cubic AgTe [F-43m, No. 216] by PBE -> mass density 6.161 g/cm³, average nearest-neighbor distance ⟨dNN⟩ 2.742 Å, a 6.332 Å, average nearest-neighbor distance at the 4-coordinate Te site 2.742 Å; vs measured: AgTe (empressite, Pnma): density 7.51 g/cm³ (298 K, specific gravity)
rhombohedral LiAgCl2 [R3m, No. 160] by PBEsol -> mass density 3.395 g/cm³, average nearest-neighbor distance ⟨dNN⟩ 2.398 Å, a 3.989 Å, lattice parameter c 19.77 Å, average nearest-neighbor distance at the 4-coordinate Li site 2.384 Å